DFT results

CsAlSe2 in C2/c; GW (G0W0@HSE06); theoretical band gap Eg: 4.76 eV
Ru3TiAl2 in P-3m1; PBEsol; aggregate compressional wave velocity VP: 6.734 km s⁻¹; shear sound speed (polycrystalline): 3.681 km s⁻¹; elastic-constant Debye temperature TD: 513.3 K
BaAs3 in C2/m, -0.8% biaxial strain in the (001) plane; PBEsol; average volume per atom: 26.3 Å^3/atom
BaAl2Se4 in I422; PBEsol; average volume per atom: 27.9 Å^3/atom